Simulation summary

With r²SCAN, we obtain for La₃PtSi₃ [Imm2, #44] a volume per atom of 24.5 Å^3/atom.
Calculations on CaNi₂Zn₃(101̄0) surface [P6/mmm, #191] (spin-unpolarized) with r²SCAN yield a WF of 3.90 eV.